Computed values

1. the reaction SiHCH2CHCH2* → CH2CHCH2* + SiH* on Co/Si-terminated CoSi2(110): rev-vdW-DF2 C-Si distance in the transition state (breaking bond) 2.80 Å, magnitude of the transition state's imaginary frequency (rigid slab) 161 cm-1, net Bader charge on the adsorbate in the transition state -0.37 e, zero-point correction to the forward barrier -0.05 eV